Q: What does HSE06 hybrid DFT give for MnFe4Al3 (space group P4/mmm) (-2% uniaxial strain along [001])?
A: The volume is 14.2 Å³/atom.

Task: estimate the DFT (PBEsol) result for monoclinic AgIr$_{2}$Cu$_{21}$ (space group P2/m, monoclinic).
Answer: formation energy 0.07 eV/atom